First-principles data

rev-vdW-DF2 predicts that Te at the I position in bismuth selenoiodide [Pnma, no. 62] (substituted fraction x = 1/8) has a net spin moment of the cell of 0.999 μB and a largest spin moment on one atom of 0.345 μB.
PBEsol predicts that a neutral N-site vacancy (next to 2 Si) in Zr3Si3N8 [R3, no. 146] (supercell of 28 atoms) has a net spin moment of the cell of 0.999 μB and a largest spin moment on one atom of 0.093 μB.
AM05 predicts that vanadium at the Hf position (site 1 of 2) in Hf2Si3C5 [Cm, no. 8] (substituted fraction x = 1/6) (remark: doubtful: the moment doesn't fit the electron count, so bands are partly filled on this k-mesh) has a net spin moment of the cell of 0.750 μB and a largest spin moment on one atom of 0.388 μB.
PBEsol predicts that a neutral Y-site vacancy (site 1 of 4) in Y2GaN3 [P3m1, no. 156] (supercell of 36 atoms) has a net spin moment of the cell of 2.978 μB and a largest spin moment on one atom of 0.452 μB.
PBE+D3(BJ) gives a neutral Zr-site vacancy in ZrHf2Se6 [P-3m1, no. 164] (supercell of 36 atoms) (remark: doubtful: the moment doesn't fit the electron count, so bands are partly filled on this k-mesh) a net spin moment of the cell of 0.667 μB and a largest spin moment on one atom of 0.081 μB.
rSCAN gives the neutral Se self-interstitial in spinel cadmium chromium selenide (supercell of 28 atoms) a net spin moment of the cell of 24 μB and a largest spin moment on one atom of 3.153 μB.
PBE+D3 predicts that Te substituting for Cl (12-fold site) in orthorhombic BaCl2 [Pnma] (6.25% Te) has a net spin moment of the cell of 1.001 μB and a largest spin moment on one atom of 0.399 μB.
PBE gives a neutral Ge-site vacancy (next to 7 Co, 3 Ge and 3 Si) in Co2GeSi [P21, no. 4] (supercell of 32 atoms) (remark: doubtful: the moment doesn't fit the electron count, so bands are partly filled on this k-mesh) a net spin moment of the cell of 3.747 μB and a largest spin moment on one atom of 0.593 μB.
r2SCAN gives Sn substituting for As in LiAsF6 [R-3] (1 in 4) a net spin moment of the cell of 1 μB and a largest spin moment on one atom of 0.128 μB.
PBE gives a neutral Ti-site vacancy (5-fold site) in Ti2CaBaO6 [P4mm, no. 99] (supercell of 30 atoms) (remark: doubtful: the moment doesn't fit the electron count, so bands are partly filled on this k-mesh) a net spin moment of the cell of 3.84 μB and a largest spin moment on one atom of 0.907 μB.
PBEsol gives H at the O position in rubidium fluorosulfite [P21/m, no. 11] (25% H doping) (remark: doubtful) a net spin moment of the cell of 0.200 μB and a largest spin moment on one atom of 0.043 μB.
PBEsol predicts that N at the O position in delafossite copper indium oxide (substituted fraction x = 1/14) has a net spin moment of the cell of 1 μB and a largest spin moment on one atom of 0.162 μB.
HSEsol predicts that Au at the Cd position (site 1 of 2) in ZnCdS2 [P3m1, no. 156] (25% Au doping) (remark: doubtful) has a net spin moment of the cell of 0.002 μB and a largest spin moment on one atom of 0.001 μB.
PBE gives a neutral Zn vacancy (site 1 of 5) in ZnS [Cm] (30-atom cell) (remark: doubtful) a net spin moment of the cell of 0.140 μB and a largest spin moment on one atom of 0.029 μB.
LDA gives In at the Mo position (next to 3 Se and 3 Te) in Mo2Se3Te [P3m1, no. 156] (substituted fraction x = 1/8) (remark: doubtful) a net spin moment of the cell of 0.000 μB and a largest spin moment on one atom of 0.000 μB.
r2SCAN predicts that a neutral Lu vacancy (site 2 of 2) in Lu2O3 [Ia-3] (40-atom cell) has a net spin moment of the cell of 3 μB and a largest spin moment on one atom of 0.197 μB.
PBE predicts that a neutral H interstitial in LiBaGaF6 [P312] (27-atom cell) has a net spin moment of the cell of 1 μB.
PBE+D3(BJ) gives a neutral W vacancy in 2H-WSe2 [P63/mmc] (under +0.8% of biaxial strain in the (0001) plane, 24-atom cell) (remark: doubtful: the moment doesn't fit the electron count, so bands are partly filled on this k-mesh) a net spin moment of the cell of 0.681 μB and a largest spin moment on one atom of 0.103 μB.
PBE predicts that Zn substituting for Al in MnAl2O4 [I41/amd] (1 in 8) (remark: doubtful) has a net spin moment of the cell of 0.000 μB and a largest spin moment on one atom of 3.754 μB.
WC gives Ge at the Al position in a sheet of aluminum nitride (substituted fraction x = 1/16) (remark: doubtful: the k-mesh, or the interpolation on it, may be too coarse) a net spin moment of the cell of 0.489 μB and a largest spin moment on one atom of 0.032 μB.
r2SCAN predicts that N at the O position (site 5 of 7) in Zn5Cd2O7 [R3m, no. 160] (4.76% N doping) has a net spin moment of the cell of 1 μB and a largest spin moment on one atom of 0.341 μB.
rSCAN predicts that Se at the P position in Al4PAs2Sb [Pmm2, no. 25] (substituted fraction x = 1/4) (remark: doubtful) has a net spin moment of the cell of 0.259 μB and a largest spin moment on one atom of 0.006 μB.
PBE predicts that Bi at the S position (site 1 of 4) in Mo3WS8 [P-6m2, no. 187] (substituted fraction x = 1/24) (remark: doubtful) has a net spin moment of the cell of 0.495 μB and a largest spin moment on one atom of 0.091 μB.
PBE predicts that Al substituting for Si in Ge3Si3N8 [P-6] (1 in 6) (remark: doubtful: the moment doesn't fit the electron count, so bands are partly filled on this k-mesh) has a net spin moment of the cell of 0.770 μB and a largest spin moment on one atom of 0.063 μB.